Compound & Space group & Method & V/N [Å3/atom] \\
\hline
tetragonal SrCaHf$_{2}$O$_{6}$ & P4/mmm & LDA+U & 13 \\